## clean copper (111) surface, butanethiol adsorbed, 0.88 nm² cell
r²SCAN+rVV10 results
closest approach of the molecule's S to any surface Cu atom: 2.34 angstrom
net Bader charge of the adsorbed molecule: 0.05 e